DFT results

Au4Hf3O8 in R-3m, (01-12) surface
functional: r2SCAN
surface energy: 0.87 J/m2